Computed values

HSE06-D3(BJ)//r²SCAN+rVV10 run on Si(100)-(2×1) passivated with one H per dimer atom (two per dimer), etch step H2O2(g) → H2O (near the surface, with no covalent bond to it) + O (on the site's own Si and its neighbour Si), with the surface's Si-Si (the named bond) parted (the first reaction of H2O2 near the Si-Si dimer bond of (*O)(*Si)(*SiH)SiH; O inserted in one of its back bonds), 1.18 nm² cell (remark: r2SCAN+rVV10 missed its lab check on barriers; another bond may react more easily) finished: activation energy from the adsorbed state = 0.90 eV, ΔE_TS (relative to the separated reactants) = 0.59 eV, energy barrier for the back reaction = 6.24 eV, overall energy barrier (largest energy rise from any state to any later state) = 0.90 eV
r²SCAN+rVV10 run on B- and P-doped silica glass with B:P:Si = 3:2:14 (simulated as Si28B6P4O75), reaction P=O + H2O → P(OH)-OH of one molecule with one P=O bond, at one 1.45 Å bond picked for a low transition state, with the attacked P bonded to 4 O, and the double bond's O to 1 P, with the molecule beside it, before it reacts (remark: the glass is a bond-switching model; other bonds change too) finished: net Bader charge of the phosphorus atom under attack = 3.80 e, atoms-in-molecules (AIM) charge of the double bond's oxygen = -1.46 e, q_Bader(O of the molecule) = -1.40 e, Bader charge on the transferred H atom = 0.68 e
r²SCAN+rVV10 run on Pca21-phase HfO2 doped with 6.25% La and 6.25% Gd (cation-site basis) and containing 3.12% compensating O vacancies (O-site basis), stress-free, one quasi-random Hf28La2Gd2O62 cell finished: effective number of nearest neighbors of La = 6.8, average bond length l_av of La = 2.408 angstrom, effective number of nearest neighbors of Hf = 6.5, average bond length l_av of Hf = 2.126 angstrom, effective number of nearest neighbors of Gd = 7.0, average bond length l_av of Gd = 2.321 angstrom
ωB97M-V//ωB97X-D3(BJ) run on gaseous Sn(O)Me2, name: dimethyloxotin (remark: not checked against measurements; spin-contaminated) finished: anion VDE = 2.09 eV
LC-ωPBE-D3(BJ)/SMD//B3LYP-D4 with no outer waters and a literature proton hydration energy run on aqueous half-reaction [Ni(OH)3(H2O)3] + e⁻ ⇌ [Ni(OH)3(H2O)3]⁻ (remark: the same calculation in ωB97M-V/SMD missed its lab check; the method's mean absolute error on like measurements is 0.44 V) finished: standard reduction potential E° versus the standard hydrogen electrode = 0.69 V
HSE06+D3(BJ)//r²SCAN+rVV10 run on Ni_4 cluster on 1L-MoS2, lowest form found, unreacted with the surface (remark: the same calculation in r2SCAN+rVV10 missed its lab check; the program warned about an electronic state) finished: energy gain per atom on clustering of isolated adatoms (positive if clustering is favorable) = 0.08 eV
ωB97M-V/SMD//B3LYP-D4 run on H3PO4-mediated Si–N bond hydrolysis in Si(CH3)3–NHSiH3 (SiCN cluster model) in water, 3 further explicit waters, etchant at 1 mol/L, direct path with no adduct (remark: this method missed its lab check) finished: ΔG_RC relative to isolated reactants (T = 25 °C) = 14.7 kJ/mol, Gibbs energy of activation Δ‡G at 25 °C referenced to the separated reactants (Si–O bond making, Si–N bond breaking, hydrogen transfer) = 47.9 kJ/mol, Gibbs free energy change from the separated reactants to the product complex at 25 °C = -22.9 kJ/mol
r²SCAN+rVV10 run on a free-standing (001) film of 2 cation layers cut from tetragonal (P42/nmc) ZrO2, indexed on a 3.6 × 3.6 × 5.2 Å cell, bare (remark: this method missed its lab check) finished: cation layer 1–2 spacing change vs. bulk (layer 1 at surface, avg. of both sides) = 2.7 %